First-principles data

compound	symmetry	observed	theory	result
Sc₆WO₁₂	R3̄	formation enthalpy = -6577.2 kJ/mol, or -3.5878 eV/atom	r²SCAN+rVV10	energy of formation -3.62 eV per atom
Ag₂CdO₄	I4₁/amd	-	a search for surface states (r²SCAN)	calculated reach of empty surface states into the gap 0.00 eV; calculated reach of filled surface states into the gap 0.20 eV; calculated part of the gap that surface states fill 0.20 eV